## bare Cu(111), ordered monolayer of the thiol C11H25NS (R-SH → RS* + ½ H2, R = 11-aminoundecyl), 4.55 molecules per nm², 1 per cell
rev-vdW-DF2 results
remark: this kind of calculation missed its lab check; without the metal adatoms that real thiolates bind
height of the monolayer's topmost atom above that of the uncoated surface, excluding hydrogen atoms: 14.1 Å